When WNi5Rh6 (C2/m) is calculated with r2SCAN, the Fermi-level DOS projected onto W 5d orbitals (per eV per W atom) is 0.58, the Fermi-level DOS projected onto Ni 3d orbitals (per eV per Ni atom) is 1.18 and the Fermi-level DOS projected onto Rh 4d orbitals (per eV per Rh atom) is 0.89.

When MoZn3 (Pm-3m) is calculated with r2SCAN, the Fermi-level DOS projected onto Mo 4d orbitals (per eV per Mo atom) is 0.61 and the Fermi-level DOS projected onto Zn 3d orbitals (per eV per Zn atom) is 0.011.

We ran r2SCAN on LaSc5In6 (Immm) and found that its Fermi-level DOS projected onto La 5d orbitals (per eV per La atom) is 0.78, its Fermi-level DOS projected onto La 4f orbitals (per eV per La atom) is 0.11, its Fermi-level DOS projected onto Sc 3d orbitals (per eV per Sc atom) is 0.83, its Fermi-level DOS projected onto In 5s orbitals (per eV per In atom) is 0.045 and its Fermi-level DOS projected onto In 5p orbitals (per eV per In atom) is 0.17.

We ran r2SCAN on MgPd2In4 (R-3m) and found that its Fermi-level DOS projected onto Pd 4d orbitals (per eV per Pd atom) is 0.17, its Fermi-level DOS projected onto In 5s orbitals (per eV per In atom) is 0.075 and its Fermi-level DOS projected onto In 5p orbitals (per eV per In atom) is 0.48.

When La2Pt4AgSn3 (P-4m2) is calculated with r2SCAN, the Fermi-level DOS projected onto La 5d orbitals (per eV per La atom) is 0.74, the Fermi-level DOS projected onto La 4f orbitals (per eV per La atom) is 0.088, the Fermi-level DOS projected onto Pt 5d orbitals (per eV per Pt atom) is 0.30, the Fermi-level DOS projected onto Ag 4d orbitals (per eV per Ag atom) is 0.075, the Fermi-level DOS projected onto Sn 5s orbitals (per eV per Sn atom) is 0.036 and the Fermi-level DOS projected onto Sn 5p orbitals (per eV per Sn atom) is 0.51.

When Zr4Rh7Ge6 (Im-3m) is calculated with r2SCAN, the Fermi-level DOS projected onto Zr 4d orbitals (per eV per Zr atom) is 0.41, the Fermi-level DOS projected onto Rh 4d orbitals (per eV per Rh atom) is 0.38, the Fermi-level DOS projected onto Ge 4s orbitals (per eV per Ge atom) is 0.047 and the Fermi-level DOS projected onto Ge 4p orbitals (per eV per Ge atom) is 0.093.

We ran r2SCAN on ScCu9In2 (R-3m) and found that its Fermi-level DOS projected onto Sc 3d orbitals (per eV per Sc atom) is 1.28, its Fermi-level DOS projected onto Cu 3d orbitals (per eV per Cu atom) is 0.13, its Fermi-level DOS projected onto In 5s orbitals (per eV per In atom) is 0.075 and its Fermi-level DOS projected onto In 5p orbitals (per eV per In atom) is 0.50.

When TbRhSb (Pnma) is calculated with r2SCAN, the Fermi-level DOS projected onto Tb 5d orbitals (per eV per Tb atom) is 0.44, the Fermi-level DOS projected onto Rh 4d orbitals (per eV per Rh atom) is 0.54, the Fermi-level DOS projected onto Sb 5s orbitals (per eV per Sb atom) is 0.022 and the Fermi-level DOS projected onto Sb 5p orbitals (per eV per Sb atom) is 0.32.

When CaZnSb2 (I4/mmm) is calculated with r²SCAN+rVV10, the Fermi-level DOS projected onto Ca 3d orbitals (per eV per Ca atom) is 0.14, the Fermi-level DOS projected onto Zn 3d orbitals (per eV per Zn atom) is 0.002, the Fermi-level DOS projected onto Sb 5s orbitals (per eV per Sb atom) is 0.011 and the Fermi-level DOS projected onto Sb 5p orbitals (per eV per Sb atom) is 0.16.

We ran r2SCAN on Pt6Cu5 (P-1) and found that its Fermi-level DOS projected onto Pt 5d orbitals (per eV per Pt atom) is 0.92 and its Fermi-level DOS projected onto Cu 3d orbitals (per eV per Cu atom) is 0.29.

We ran r2SCAN on LaTiSi (P4/nmm) and found that its Fermi-level DOS projected onto La 5d orbitals (per eV per La atom) is 0.51, its Fermi-level DOS projected onto La 4f orbitals (per eV per La atom) is 0.055, its Fermi-level DOS projected onto Ti 3d orbitals (per eV per Ti atom) is 0.69 and its Fermi-level DOS projected onto Si 3p orbitals (per eV per Si atom) is 0.10.

We ran r2SCAN on Hf3NiPd3As4 (Pm) and found that its Fermi-level DOS projected onto Hf 5d orbitals (per eV per Hf atom) is 0.18, its Fermi-level DOS projected onto Ni 3d orbitals (per eV per Ni atom) is 0.15, its Fermi-level DOS projected onto Pd 4d orbitals (per eV per Pd atom) is 0.052, its Fermi-level DOS projected onto As 4s orbitals (per eV per As atom) is 0.004 and its Fermi-level DOS projected onto As 4p orbitals (per eV per As atom) is 0.053.

We ran r2SCAN on Ti5MnRu6 (Immm) and found that its Fermi-level DOS projected onto Ti 3d orbitals (per eV per Ti atom) is 0.37, its Fermi-level DOS projected onto Mn 3d orbitals (per eV per Mn atom) is 0.68 and its Fermi-level DOS projected onto Ru 4d orbitals (per eV per Ru atom) is 0.42.

We ran r2SCAN on SrPd4Si2 (P42/mnm) and found that its Fermi-level DOS projected onto Sr 4d orbitals (per eV per Sr atom) is 0.46, its Fermi-level DOS projected onto Pd 4d orbitals (per eV per Pd atom) is 0.34 and its Fermi-level DOS projected onto Si 3p orbitals (per eV per Si atom) is 0.65.

When Ba5Ti4TaO15 (Cmmm) is calculated with r²SCAN+U, the Fermi-level DOS projected onto Ba 5d orbitals (per eV per Ba atom) is 0.011, the Fermi-level DOS projected onto Ti 3d orbitals (per eV per Ti atom) is 0.49, the Fermi-level DOS projected onto Ta 5d orbitals (per eV per Ta atom) is 0.12 and the Fermi-level DOS projected onto O 2p orbitals (per eV per O atom) is 0.010.

When Ni3Mn(PO4)4 (Pm) is calculated with r²SCAN+U, the Fermi-level DOS projected onto Ni 3d orbitals (per eV per Ni atom) is 0.17, the Fermi-level DOS projected onto Mn 3d orbitals (per eV per Mn atom) is 0.036, the Fermi-level DOS projected onto P 3p orbitals (per eV per P atom) is 0.004 and the Fermi-level DOS projected onto O 2p orbitals (per eV per O atom) is 0.092.

We ran r2SCAN on TaW5Mo6 (Immm) and found that its Fermi-level DOS projected onto Ta 5d orbitals (per eV per Ta atom) is 0.24, its Fermi-level DOS projected onto W 5d orbitals (per eV per W atom) is 0.27 and its Fermi-level DOS projected onto Mo 4d orbitals (per eV per Mo atom) is 0.48.

We ran r2SCAN on Cs2CdF5 (P4/mmm) and found that its Fermi-level DOS projected onto Cd 4d orbitals (per eV per Cd atom) is 0.54 and its Fermi-level DOS projected onto F 2p orbitals (per eV per F atom) is 0.42.

When TaNi2B2 (Cmc21) is calculated with r2SCAN, the Fermi-level DOS projected onto Ta 5d orbitals (per eV per Ta atom) is 0.74, the Fermi-level DOS projected onto Ni 3d orbitals (per eV per Ni atom) is 0.59 and the Fermi-level DOS projected onto B 2p orbitals (per eV per B atom) is 0.18.

We ran r2SCAN on ScNi4Ir (F-43m) and found that its Fermi-level DOS projected onto Sc 3d orbitals (per eV per Sc atom) is 0.39, its Fermi-level DOS projected onto Ni 3d orbitals (per eV per Ni atom) is 1.14 and its Fermi-level DOS projected onto Ir 5d orbitals (per eV per Ir atom) is 1.25.

We ran r²SCAN+rVV10 on Cs2Ce2CrSe6 (C2/m) and found that its Fermi-level DOS projected onto Ce 5d orbitals (per eV per Ce atom) is 0.007, its Fermi-level DOS projected onto Ce 4f orbitals (per eV per Ce atom) is 5.27, its Fermi-level DOS projected onto Cr 3d orbitals (per eV per Cr atom) is 0.002 and its Fermi-level DOS projected onto Se 4p orbitals (per eV per Se atom) is 0.003.

When Ba3Pd7In2 (R-3m) is calculated with r2SCAN, the Fermi-level DOS projected onto Ba 5d orbitals (per eV per Ba atom) is 0.33, the Fermi-level DOS projected onto Pd 4d orbitals (per eV per Pd atom) is 0.21, the Fermi-level DOS projected onto In 5s orbitals (per eV per In atom) is 0.083 and the Fermi-level DOS projected onto In 5p orbitals (per eV per In atom) is 0.53.

We ran r2SCAN on Li2IrSi3 (P63/mmc) and found that its Fermi-level DOS projected onto Ir 5d orbitals (per eV per Ir atom) is 0.32 and its Fermi-level DOS projected onto Si 3p orbitals (per eV per Si atom) is 0.29.

When Ni2IrPdAl4 (R-3m) is calculated with r2SCAN, the Fermi-level DOS projected onto Ni 3d orbitals (per eV per Ni atom) is 0.48, the Fermi-level DOS projected onto Ir 5d orbitals (per eV per Ir atom) is 0.44, the Fermi-level DOS projected onto Pd 4d orbitals (per eV per Pd atom) is 0.14 and the Fermi-level DOS projected onto Al 3p orbitals (per eV per Al atom) is 0.18.

When molybdenum boron carbide (Cmcm) is calculated with r2SCAN, the Fermi-level DOS projected onto Mo 4d orbitals (per eV per Mo atom) is 0.63, the Fermi-level DOS projected onto B 2p orbitals (per eV per B atom) is 0.075 and the Fermi-level DOS projected onto C 2p orbitals (per eV per C atom) is 0.077.

When Na6InSn2 (R-3m) is calculated with r2SCAN, the Fermi-level DOS projected onto In 5s orbitals (per eV per In atom) is 0.060, the Fermi-level DOS projected onto In 5p orbitals (per eV per In atom) is 0.91, the Fermi-level DOS projected onto Sn 5s orbitals (per eV per Sn atom) is 0.044 and the Fermi-level DOS projected onto Sn 5p orbitals (per eV per Sn atom) is 0.65.

When Ti3Si (P63/mmc) is calculated with r2SCAN, the Fermi-level DOS projected onto Ti 3d orbitals (per eV per Ti atom) is 0.99 and the Fermi-level DOS projected onto Si 3p orbitals (per eV per Si atom) is 0.15.

When La5Pd2Ge (I4/mcm) is calculated with r2SCAN, the Fermi-level DOS projected onto La 5d orbitals (per eV per La atom) is 0.94, the Fermi-level DOS projected onto La 4f orbitals (per eV per La atom) is 0.098, the Fermi-level DOS projected onto Pd 4d orbitals (per eV per Pd atom) is 0.15, the Fermi-level DOS projected onto Ge 4s orbitals (per eV per Ge atom) is 0.030 and the Fermi-level DOS projected onto Ge 4p orbitals (per eV per Ge atom) is 0.22.

We ran r2SCAN on Ca2Ag3Zn4Al (P-4m2) and found that its Fermi-level DOS projected onto Ca 3d orbitals (per eV per Ca atom) is 0.61, its Fermi-level DOS projected onto Ag 4d orbitals (per eV per Ag atom) is 0.047, its Fermi-level DOS projected onto Zn 3d orbitals (per eV per Zn atom) is 0.007 and its Fermi-level DOS projected onto Al 3p orbitals (per eV per Al atom) is 0.75.

When Ta3NbPt (P21/m) is calculated with r2SCAN, the Fermi-level DOS projected onto Ta 5d orbitals (per eV per Ta atom) is 0.62, the Fermi-level DOS projected onto Nb 4d orbitals (per eV per Nb atom) is 0.57 and the Fermi-level DOS projected onto Pt 5d orbitals (per eV per Pt atom) is 0.25.

When iron platinum (Pmma) is calculated with r2SCAN, the Fermi-level DOS projected onto Fe 3d orbitals (per eV per Fe atom) is 0.66 and the Fermi-level DOS projected onto Pt 5d orbitals (per eV per Pt atom) is 0.17.

We ran r2SCAN on Ca2NiRh4B4 (Fmmm) and found that its Fermi-level DOS projected onto Ca 3d orbitals (per eV per Ca atom) is 0.047, its Fermi-level DOS projected onto Ni 3d orbitals (per eV per Ni atom) is 0.22, its Fermi-level DOS projected onto Rh 4d orbitals (per eV per Rh atom) is 0.088 and its Fermi-level DOS projected onto B 2p orbitals (per eV per B atom) is 0.084.